r²SCAN+rVV10 gives MgGa2TiO6 (P2/c) a mean atomic volume of 10 Å³ per atom.